Simulation summary

sapphire (Al$_2$O$_3$), Zn at the Al position, energetically preferred configuration in each charge state; HSEsol (remark: not checked against measurements); relaxation volume in charge state 0 3.9 Å3
amorphous InGaZnO$_4$, O atom (neighbours Zn at 1.98 Å (which has 5 O), In at 2.04 Å (5 O), In at 2.14 Å (5 O)), pristine, quenched model 1, 1 eV broadening, energies calibrated against the measured ZnO peak; LAK with a full core hole on r²SCAN geometries (remark: such values missed their lab check; a learned potential made the glass); oxygen K-edge photoabsorption onset (defined by σ reaching 0.25 Mb) 531.01 eV; O K-edge XAS centroid (528–548 eV) 538.32 eV; O K-edge NEXAFS peak position (1st of 2) 532.4 eV; energy position of oxygen K-edge XANES peak 2 of 2 537.5 eV